According to r2SCAN, PdScSb (#216) (in the ScNiSb lattice) has a Poisson's ratio (Hill average) of 0.341, a longitudinal speed of sound in a polycrystal of 5.872 km/s, a transverse speed of sound in a polycrystal of 2.886 km/s and an elastic Debye temperature of 363.5 K.
At the PBEsol level, GeSb2Se4 (#166) (remark: doubtful: it includes the strain energy of another functional's geometry) shows a formation energy of -0.1 eV per atom.
According to PBE, LuRbS2 (#166) (in the CsLuS2 lattice) (remark: without LO-TO splitting) has a highest zone-center phonon frequency of 258 cm⁻¹.
According to r2SCAN, HgScPd2 (#225) has a volume of 17 Å³ per atom.
According to r2SCAN, PdFeSi4 (#166) (biaxial ε∥ = -1.5%, (0001) plane) has a density of states within about 0.2 eV of the Fermi level of 0.279 states/eV per atom, an energy relative to the unstrained cell of 6.559 meV/atom and a mean in-plane stress, positive in tension of -5.083 GPa.
According to PBE, WMo2Si6 (C222) (remark: doubtful: it includes the strain energy of another functional's geometry) has a formation energy of -0.4 eV per atom.
At the LDA level, B6N5P (#8) (remark: doubtful: it includes the strain energy of another functional's geometry) shows a formation energy of -1.0 eV per atom.
At the HSE06@PBE level, Ga7InSe7S (#156) (strained +0.75% in shear between [1-100] and [0001]) shows a calculated band gap of 1.6 eV.
At the MACE-MPA-0 (machine-learned potential) level, SiGe (#26) shows a shear modulus (Hill average) of 44.60 GPa and a Young's modulus (Hill average) of 112.4 GPa.
At the SevenNet-l3i5 (machine-learned potential) level, Sc2InAlO6 (R3) (R3 order with 23% unlike pairs) shows a formation energy of -2.8 eV per atom.
In the lab, HfSiO4 (amorphous) shows a band gap of 6.0 eV. At the PBE level, HfSiO4 (#3) shows a calculated band gap of 4.8 eV.
According to WC, zircon (ZrSiO4) (+1.5% [001] uniaxial strain) has a hole mass (harmonic mean over directions) of 2.101 m_e.